{"formula": "monoclinic YbFeGe", "sg": "C2/m", "xc": "r2SCAN", "net magnetization [Bohr magnetons per atom]": 0.00}
{"formula": "tetragonal CsPb2Br5", "xc": "r2SCAN+rVV10", "volumetric mass density [g/cm³]": 5.87, "signed distance to the hull of all other phases (positive above) [meV atom⁻¹]": -17, "cohesive energy [eV atom⁻¹]": 3.14}